When a neutral antimony antisite on the iodine site in I1 Sb1 Te1 [C2/m, monoclinic] (36-atom cell, from the pure elements) is calculated with rVV10, the ΔE<sub>f</sub> is 2.42 eV.
When the (001) surface of KHg2AlS4 [I222] (12.7 Å film) is calculated with DFT-HSE06, the ionization potential (IP) is 6.67 eV.
We ran DFT-PBEsol on the Ge1 In1 Te3(010) surface [P2<sub>1</sub>/m, monoclinic] (10.6 Å film) and found that its surface energy is 0.34 J/m2.
We ran v2-sregTM on a neutral Ir vacancy in HfIr3B4 [P-3] (48-atom cell) and found that its density of states within about 0.4 eV of the Fermi energy is 0.240 states/eV per atom.
As measured, undoped MgCu2SiS4 (orthorhombic, Pmn21) has a band gap of 3.2 eV. We ran DFT-HSE06 on a platinum atom occupying a magnesium lattice site in wurtz-stannite MgCu<sub>2</sub>SiS<sub>4</sub> (1 in 4) and found that its theoretical width of the largest electronic gap close to E<sub>F</sub> is 1.836 eV and its theoretical gap between the highest occupied and lowest unoccupied levels is 0.631 eV.
When a neutral lanthanum self-interstitial in Ge1 La1 P1 Ru2 [I4mm, tetragonal] (25-atom cell) is calculated with HSEsol, the density of states within about 0.4 eV of the Fermi energy is 0.264 states/eV per atom.
When Al2 Ga2 In1 Sb5 [Imm2, orthorhombic] is calculated with MACE-MPA-0+D3(BJ) (machine-learned potential), the V/N is 29.8 Å³ per atom.
We ran DFT-r2SCAN on the Au3 Ni4(001) surface [I4/mmm, tetragonal] (12.1 Å film) and found that its surface energy is 0.92 J/m2.